First-principles data

Compound & Symmetry & System & Method & Remark & Result \\
\hline
TiTa2Nb2 & C2/m & (100) surface, 6.7 Å film & DFT (r2SCAN) & - & average nearest-neighbor distance ⟨d$_{NN}$⟩ 2.719 angstrom; vertical distance between the film's topmost and bottommost nuclei 4.980 angstrom; shortest interatomic distance 2.704 angstrom \\
GeSbTe$_{3}$ & - & lead substituting for antimony in a sheet, substituted fraction x = 1/8 & vdW-DF-cx & doubtful: it includes the strain energy of another functional's geometry & substitution energy E$_{sub}$ 0.09 eV \\
Li$_{2}$Te$_{3}$U & No. 12 & - & r²SCAN+SOC & - & net spin moment 0.32 μB per atom \\
NbO$_{8}$TiW$_{2}$(010) surface & No. 35 & thickness t = 10.3 Å & DFT (r2SCAN) & - & surface energy γ 1.37 J/m^2 \\
Rh6PtGa & C2/m & - & r²SCAN+D3(BJ)-ATM & - & near-Fermi-level density of states (DOS, window half-width ≈ 0.4 eV) 1.153 states/eV per atom \\
Pb$_{5}$SSe$_{3}$Te(100) surface & No. 107 & thickness t = 6.5 Å & hybrid DFT (HSE06) & - & E$_{vac}$ − E$_{CBM}$ 3.77 eV \\
Ba2BiSbO6 & R-3 & - & hybrid DFT (HSE06) & - & calculated band gap 2.88 eV \\
CaScSe2 & P4/mmm & - & MACE-MPA-0 (machine-learned potential) & without LO-TO splitting & highest Γ-point phonon frequency 223 cm⁻¹ \\
B$_{2}$CNi$_{2}$Sm(100) surface & No. 139 & thickness t = 7.2 Å & hybrid DFT (HSE06) & - & near-Fermi-level density of states (DOS, window half-width ≈ 0.2 eV) 0.278 states/eV per atom; near-E$_{F}$ spin polarization 6.04 %; maximum spin magnetic moment on a single atom 5.687 μ_B \\
InNbO$_{3}$ & No. 148 & free-standing 2D crystal, 1L & r²SCAN+rVV10 & - & ionisation energy 5.91 eV \\
α-La$_{2}$O$_{9}$W$_{2}$ & - & praseodymium substituting for lanthanum (site 1 of 2), substituted fraction x = 1/4 & HSEsol & doubtful & calculated largest spacing between adjacent energy levels near the Fermi level 4.028 eV; calculated gap between the highest occupied and lowest unoccupied levels 4.028 eV; total spin magnetic moment of the cell 2 μ_B; maximum spin magnetic moment on a single atom 1.924 μ_B \\
La4PSe2S & I4/mmm & - & vdW-DF3-opt1 & - & volume 26.7 Å3/atom \\